Simulation summary

## Rb2AsF5 in I4mm, on the lattice of Cs2AsF5
HSE06 results
mean distance to the nearest neighbour: 2.179 Å
mean distance from the Rb site to its 10 nearest neighbours: 3.239 Å